r2SCAN meta-GGA gives titanium-site scandium (Sc_Ti) in ZrTi4 (space group C2/m) (1 of 24 replaced) an energy of substitution of 0.2 eV.